Q: What does r2SCAN meta-GGA give for BaCeMoN₄ in No. 11?
A: The DOS effective mass m_d* of the conduction band is 17 m_e, the effective conduction band density of states (300 K) is 1.7e+21 cm^-3, the gap to the next-higher conduction band is 0.00 eV, the hole mass is 2.5 m_e, the hole density-of-states effective mass is 4.0 m_e and the effective density of states in the valence band at 300 K is 2e+20 cm^-3.

Q: What does r2SCAN meta-GGA give for KNa2ZrF8 in P2/m?
A: The DOS effective mass m_d* of the conduction band is 21 m_e, the effective conduction band density of states (300 K) is 2.5e+21 cm^-3, the hole mass is 31 m_e, the hole density-of-states effective mass is 22 m_e, the effective density of states in the valence band at 300 K is 2.6e+21 cm^-3 and the spacing between the uppermost valence band and the next one of like spin is 0.00 eV.

Q: What does r2SCAN meta-GGA give for PbPu(HF₂)₂F₄ in No. 12?
A: The DOS effective mass m_d* of the conduction band is 20 m_e, the effective conduction band density of states (300 K) is 2.3e+21 cm^-3, the spacing of the two lowest conduction bands in the spin channel of the CBM is 0.00 eV, the energy distance to the bottom of the conduction band of opposite spin is 1.03 eV, the hole mass is 4.2 m_e and the hole density-of-states effective mass is 6.2 m_e.

Q: What does r2SCAN meta-GGA give for Cs₂BO₃ in No. 194?
A: The DOS effective mass m_d* of the conduction band is 11 m_e, the effective conduction band density of states (300 K) is 8.7e+20 cm^-3, the spacing of the two lowest conduction bands in the spin channel of the CBM is 0.00 eV, the energy distance to the bottom of the conduction band of opposite spin is 3.40 eV, the hole mass is 9.0 m_e and the hole density-of-states effective mass is 9.4 m_e.

Task: estimate the r²SCAN+rVV10 result for KNpSnCl₆ in No. 163.
Answer: DOS effective mass m_d* of the conduction band 18 m_e, effective conduction band density of states (300 K) 1.9e+21 cm^-3, spacing of the two lowest conduction bands in the spin channel of the CBM 0.00 eV, energy distance to the bottom of the conduction band of opposite spin 0.72 eV, hole density-of-states effective mass 15 m_e and effective density of states in the valence band at 300 K 1.4e+21 cm^-3

Task: estimate the r²SCAN+rVV10 result for NaYSnCl₆ in No. 163.
Answer: DOS effective mass m_d* of the conduction band 2.6 m_e, effective conduction band density of states (300 K) 1e+20 cm^-3, gap to the next-higher conduction band 0.16 eV, hole mass 0.77 m_e, hole density-of-states effective mass 0.73 m_e and effective density of states in the valence band at 300 K 1.6e+19 cm^-3

Q: What does r²SCAN+U give for Na₄Ni₇(PO₄)₆ in No. 8?
A: The DOS effective mass m_d* of the conduction band is 17 m_e, the effective conduction band density of states (300 K) is 1.8e+21 cm^-3, the spacing of the two lowest conduction bands in the spin channel of the CBM is 0.09 eV, the hole mass is 8.1 m_e, the hole density-of-states effective mass is 6.0 m_e and the effective density of states in the valence band at 300 K is 3.7e+20 cm^-3.

Task: estimate the r²SCAN+rVV10 result for TlCaPO₄ in No. 11.
Answer: DOS effective mass m_d* of the conduction band 1.4 m_e, effective conduction band density of states (300 K) 3.9e+19 cm^-3, gap to the next-higher conduction band 0.00 eV, hole mass 3.6 m_e, hole density-of-states effective mass 9.1 m_e and effective density of states in the valence band at 300 K 6.8e+20 cm^-3